First-principles data

According to r2SCAN+rVV10 on rev-vdW-DF2 geometries, an ordered monolayer of the thiol C6H5F9S (R-SH → RS* + H*, R = 1H,1H,2H,2H-perfluorohexyl, H* on a surface anion) on pristine (001) facet of monoclinic-phase HfO$_2$ (areal density 3.79 nm⁻², 1-molecule supercell) (remark: this kind of calculation missed its lab check; such changes were mostly too negative; the surface may rebuild to a lower form) has a work function change upon coating (vacuum level shift, no band bending) of 0.38 eV.

At the r2SCAN+rVV10 on rev-vdW-DF2 geometries level, an ordered monolayer of the thiol C11H22S (R-SH → RS* + H*, R = undec-10-enyl, H* on a surface anion) on adsorbate-free AlN(10$\bar{1}$0) (areal density 3.24 nm⁻², 1-molecule supercell) (remark: this kind of calculation missed its lab check; such changes were mostly too negative) shows a work function change upon coating (vacuum level shift, no band bending) of -0.60 eV.

According to r2SCAN+rVV10 on rev-vdW-DF2 geometries, an ordered monolayer of the sulfonic acid C4H10O3S (R-SO3H → RSO3* + H*, R = butyl, H* on a surface anion) on pristine (110) surface of rutile TiO$_2$ (areal density 2.61 nm⁻², 1-molecule supercell) (remark: this kind of calculation missed its lab check; sensitive to the slab's thickness; such changes were mostly too negative) has a work function change upon coating (vacuum level shift, no band bending) of -1.39 eV.

At the BEEF-vdW on rev-vdW-DF2 geometries level, an ordered monolayer of the phosphonic acid C11H26NO3P (R-PO(OH)2 → RPO3H* + ½ H2, R = 11-aminoundecyl) on bare Rh(111) (4.6 molecules per nm², 2 per cell) (remark: this kind of calculation missed its lab check; such changes were mostly too negative) shows a ΔWF upon coating of -1.40 eV.

According to r2SCAN+rVV10 on rev-vdW-DF2 geometries, an ordered monolayer of the thiol C6HF5S (R-SH → RS* + H*, R = pentafluorophenyl, H* on a surface anion) on adsorbate-free GaN(10$\bar{1}$0) (areal density 4.06 nm⁻², 2-molecule supercell) (remark: this kind of calculation missed its lab check; such changes were mostly too negative) has a work function change upon coating (vacuum level shift, no band bending) of 0.89 eV.

According to optB88-vdW on rev-vdW-DF2 geometries, an ordered monolayer of the amine C4H11N (R-NH2 → RNH2*, R = butyl) on adsorbate-free Ti(0001) surface (areal density 3.85 nm⁻², 2-molecule supercell) (remark: this kind of calculation missed its lab check; r2SCAN+rVV10's magnetism here may be an artefact; such changes were mostly too negative; noisy by about 0.05 eV; without spin, though the layer may be magnetic) has a ΔWF upon coating of -2.42 eV.

At the optB88-vdW on rev-vdW-DF2 geometries level, an ordered monolayer of the phosphonic acid C10H6F17O3P (R-PO(OH)2 → RPO3* + H2, R = 1H,1H,2H,2H-perfluorodecyl) on adsorbate-free Al(111) surface (areal density 2.9 nm⁻², 1-molecule supercell) (remark: this kind of calculation missed its lab check; such changes were mostly too negative; noisy by about 0.05 eV; a thicker slab binds a little more weakly) shows a ΔWF upon coating of 0.85 eV.

At the rev-vdW-DF2 level, an ordered monolayer of the alcohol C12H26O (R-OH → RO* + ½ H2, R = dodecyl) on adsorbate-free Ir(111) surface (areal density 5.24 nm⁻², 1-molecule supercell) (remark: this kind of calculation missed its lab check; such changes were mostly too negative) shows a ΔWF upon coating of -1.25 eV.